At the harmonic transition-state theory on rev-vdW-DF2 level, CH2CHCH2* + O* -> CH2CHCH* + OH* on Rh (111) (remark: this method missed its lab check on barriers) shows a 200 °C forward rate constant per site at unit coverages, log10(k/s⁻¹) of -1.2, a 300 °C forward rate constant per site at unit coverages, log10(k/s⁻¹) of 1.3, a 400 °C forward rate constant per site at unit coverages, log10(k/s⁻¹) of 3.0 and a log10 of the reverse rate constant in s⁻¹ at 300 °C, per site at unit coverages of 4.0.
According to harmonic transition-state theory on optB88-vdW//rev-vdW-DF2, the Ru(CO)2* fragmentation step giving Ru(CO)* + CO* on an Ru(10-11) slab (remark: the same calculation in rev-vdW-DF2 missed its lab check on barriers) has a log10 of the rate constant of the forward reaction in s⁻¹ at 200 °C of 9.9, a log10 of the rate constant of the forward reaction in s⁻¹ at 300 °C of 10.5, a log10 of the rate constant of the forward reaction in s⁻¹ at 400 °C of 11.0 and a log10 of the reverse rate constant in s⁻¹ at 300 °C, per site at unit coverages of 9.1.
According to harmonic transition-state theory on RPBE//rev-vdW-DF2, the reaction Mo(CH3)Cp2Cl* → MoCp2Cl* + CH3* on Mo(110) (remark: the barrier may be far too high, as the path may not begin at the reactant's lowest pose; no saddle was found on the path) has a log10 of the rate constant of the forward reaction in s⁻¹ at 200 °C of 8.0, a log10 of the rate constant of the forward reaction in s⁻¹ at 300 °C of 8.8, a log10 of the rate constant of the forward reaction in s⁻¹ at 400 °C of 9.4 and a log10 of the reverse rate constant in s⁻¹ at 300 °C, per site at unit coverages of 5.7.
At the harmonic transition-state theory on optB88-vdW//rev-vdW-DF2 level, *BHCl → *BH + *Cl over Ir(111) (remark: the same calculation in rev-vdW-DF2 missed its lab check on barriers) shows a log10 of the rate constant of the forward reaction in s⁻¹ at 200 °C of 12.3, a log10 of the rate constant of the forward reaction in s⁻¹ at 300 °C of 12.5, a log10 of the rate constant of the forward reaction in s⁻¹ at 400 °C of 12.6 and a log10 of the reverse rate constant in s⁻¹ at 300 °C, per site at unit coverages of 7.7.